Simulation summary

* the second transition state in the aqueous cleavage of the Si-O bond of Si(OSiH3)F2-OSiH3 (a cluster model of SiO2) by HF with HCl, 3 further explicit waters, etchant at 1 mol/L, its parts already together, associative path; at this point: H transfer: B3LYP-D4/C-PCM Si–O(leaving group) distance 1.804 Å, imaginary frequency (absolute value) 445 cm⁻¹
* gas-phase reaction Ti(SiH3)(OMe)3 → Ti(OMe)3 + SiH3: ωB97M(2)//PBE0-D3(BJ) (remark: not checked against measurements) BDE at 298 K 207.5 kJ mol⁻¹
* reaction Rh(acac)(cod)* → Rh(acac)* + cod* on Rh(211), acac: acetylacetonate, cod: 1,5-cyclooctadiene: optB88-vdW//rev-vdW-DF2 (remark: the same calculation in rev-vdW-DF2 missed its lab check; only an estimate, as no saddle converged) activation energy from the adsorbed reactant 1.21 eV, Ea,app (from the gas-phase reactant) -1.81 eV
* Au in Fm-3m, free-standing 0.44 nm thick (110) film, 3 atomic layers, 300 K, current along [001]: PBEsol + non-self-consistent spin-orbit coupling on rescaled r2SCAN geometries (remark: not checked against measurements) ballistic conductance per unit width G/W 4.63 G₀/nm, conductance per unit cross-section in the ballistic limit 0.829 ×10¹⁵ S/m², ratio of ballistic conductance per cross-sectional area to that of the bulk 0.938, bulk-normalized conductivity (CRTA, same τ as bulk) 0.718
* the gas-phase reaction RuCl3 + H2 → RuHCl2 + HCl: PBE0-D3(BJ) (remark: not checked against measurements; oxidative addition wasn't searched) single-step enthalpy barrier at 298 K from separated reactants 43.5 kJ mol⁻¹, Eyring activation entropy of one step at 298 K and 1 bar, with separated reactants as reference -116 J/(mol K)
* H–W pair (neutral atoms, isolated), classical trajectories on the repulsive branch of the lowest potential curve found, at the stated c.m. energy: scalar-relativistic CCSD(T) (remark: not checked against measurements) transport cross section at 100 eV 1.18 Å²
* sp²-bonded a-BN with one extra In atom, lowest-energy site per supercell, averaged over supercells: PBEsol on r2SCAN geometries (remark: not checked against measurements; the glass is a bond-switching model; charge or spin leaves the guest in some cells; an electronic state is unsure; inside a band) charge-state transition level (3+/2+) referenced to the VBM -1.13 eV
* polar orthorhombic (Pca21) HfO2 with Ca on 6.25% of the cation sites and compensating vacancies on 3.12% of the O sites, (001) film at -2% biaxial strain, one quasi-random Hf30Ca2O62 cell, single domain, axis 1 the long one and 3 along the polarization as counted from fluorite: DFT (r2SCAN) (remark: not checked against measurements) e33 -0.52 C m⁻², e31 -0.56 C m⁻², e32 -1.42 C m⁻², e15 -0.01 C m⁻², e24 0.64 C m⁻²
* reaction Ni(EtCp)* → Ni* + (EtCp)* on Ni/Si-terminated NiSi(111): r2SCAN+rVV10//rev-vdW-DF2 (remark: this method puts whole depositions too far uphill) reaction energy at infinite separation of the adsorbed species -0.37 eV
* (Al2Ga)≡N• dangling bond near the Si3N4/polar Al0.25Ga0.75N interfaces, 0.8 Å into the Al0.25Ga0.75N from interface 2, the N face, (000-1), of Al0.25Ga0.75N against Si3N4, total charge 0, reaction: N• + H2 → N-H + H: r2SCAN+rVV10 (remark: one path at one site in one model; the released atom ends up bonded, not free; the start is hardly a minimum; the H2 is bound to the site; not checked against measurements) forward reaction barrier 0.00 eV
* rutile TiO2/SiO2 (001) superlattice, 1 and 1 cation planes in turn, stress-free, space group Cmmm, the ideal rutile cell's axes a ≤ b: DFT (LDA) (remark: not checked against measurements) unit-cell dimension a 4.396 Å, lattice constant b 4.396 Å, length of lattice vector c 2.767 Å, volume per formula unit 26.73 Å3, max. cell-angle deviation from 90° 0.5 deg
* gas-phase ion-pair formation e⁻ + MoCl3(OtBu) → MoCl3⁻ + OtBu⁺ (rearranged) + e⁻: B2GP-PLYP-D3(BJ)//ωB97X-D3(BJ) (remark: not checked against measurements) thermochemical threshold at 0 K 7.14 eV
* second transition state in the aqueous cleavage of the Si-O bond of Si(CH3)2F-OSiH3 (a cluster model of a low-k organosilicate) by OH⁻, 3 further explicit waters, etchant at 1 mol/L, associative path; at this point: Si-O breaks: ωB97M-V/SMD//B3LYP-D4 Wiberg index of the scissile Si–O bond to the leaving group 0.20, IAO atomic charge at the Si centre 1.74 e, IAO charge on the leaving O -1.03 e
* interstitial O in amorphous In-Ga-O with an In/Ga atomic ratio of 2/1, site forming a peroxide in charge state 0, one O bonded to Ga (1.90 Å) and In (2.28 Å), the other to Ga (1.89 Å) and In (2.48 Å), Fermi level at the CBM, relative to ½O2: DFT (r2SCAN) (remark: a learned potential made the glass; not checked against measurements, and a related check on crystals missed; a single hole may be bound too weakly; one site in one model; a lower form of another sort isn't counted) defect formation energy E^f[X^q] for q = -1 0.29 eV
* gaseous AlMeBr⁺, singlet, cation of: bromo(methyl)aluminium: ωB97X-D3(BJ) Al–C interatomic distance 1.902 Å, Al–Br interatomic distance 2.149 Å, angle Br-Al-C 180 deg
* HfZrO4 in Pc, Sb on Hf's site, polar orthorhombic phase, Hf and Zr in alternate (001) planes, charge -1, atom: Sb with 7 O at 2.07 to 2.63 Å, part of the defect: PBEsol ΔSCF on r2SCAN geometries (remark: such values missed their lab check, which had only other elements) Sb 3d XPS chemical shift vs. Sb on the Hf site (q = +1) -1.62 eV